rhombohedral ZrSHCl (R3m), two-dimensional crystal, 1-layer-thick film
functional: HSE06+BSE
binding energy of the lowest zero-momentum exciton: 0.986 eV
photon energy of the first optically allowed exciton resonance: 2.152 eV

zinc blende scandium nitride (F-43m)
functional: HSE06+BSE
binding energy of the lowest zero-momentum exciton: 0.424 eV
photon energy of the first optically allowed exciton resonance: 3.312 eV
R at 589 nm: 19.55 %
refractive index n (λ = 589 nm): 2.585
experimental value: ScN (Fm-3m): refractive index = 2.46

tetragonal zirconium germanate (P4/nbm)
functional: HSE06+BSE
binding energy of the lowest zero-momentum exciton: 0.763 eV
photon energy of the first optically allowed exciton resonance: 4.719 eV
refractive index at λ = 589 nm from the Bethe–Salpeter equation: 2.173

(001)-oriented tetragonal cadmium diarsenide surface (P4_12_12), film thickness 5.1 Å
functional: HSE06+BSE
binding energy of the lowest zero-momentum exciton: 0.752 eV
photon energy of the first optically allowed exciton resonance: 1.336 eV

Mg4Nb2O9 (P-3c1)
functional: HSE06+BSE
binding energy of the lowest zero-momentum exciton: 1.018 eV
photon energy of the first optically allowed exciton resonance: 4.544 eV
refractive index at λ = 589 nm from the Bethe–Salpeter equation: 2.065

monoclinic AsSeCl (C2/m), two-dimensional crystal, 1-layer-thick film
functional: HSE06+BSE
binding energy of the lowest zero-momentum exciton: 0.753 eV
photon energy of the first optically allowed exciton resonance: 1.429 eV

K3NaH4S4 (P1)
functional: G0W0+BSE
binding energy of the lowest zero-momentum exciton: 1.328 eV
photon energy of the first optically allowed exciton resonance: 4.719 eV
lowest photon energy hν with α ≥ 10 μm⁻¹: 4.559 eV
R at 589 nm: 5.676 %
refractive index n (λ = 589 nm): 1.625

Ca2MgO3 (Immm), (001) surface, 4.9 Å film
functional: HSE06+BSE
binding energy of the lowest zero-momentum exciton: 1.433 eV
photon energy of the first optically allowed exciton resonance: 1.243 eV

orthorhombic GeSSe (Pmm2), two-dimensional crystal, 1-layer-thick film
functional: HSE06+BSE
binding energy of the lowest zero-momentum exciton: 0.945 eV

monoclinic InGa3Se3S (Pm), two-dimensional crystal, 1-layer-thick film
functional: HSE06+BSE
binding energy of the lowest zero-momentum exciton: 0.568 eV
photon energy of the first optically allowed exciton resonance: 2.317 eV

monoclinic TlCl2Br (Cm), two-dimensional crystal, 1-layer-thick film
functional: HSE06+BSE
binding energy of the lowest zero-momentum exciton: 1.646 eV
photon energy of the first optically allowed exciton resonance: 1.694 eV

trigonal W2AlInO8 (P-3m1)
functional: HSE06+BSE
binding energy of the lowest zero-momentum exciton: 0.864 eV
photon energy of the first optically allowed exciton resonance: 3.541 eV
refractive index at λ = 589 nm from the Bethe–Salpeter equation: 2.050